Calculated properties

[r2SCAN meta-GGA] ZnGaGeN₃ (#21), temperature: 300: lattice thermal conductivity κ_L in the c direction at room temperature from the phonon BTE with the r2SCAN functional = 74.90 W/(m K)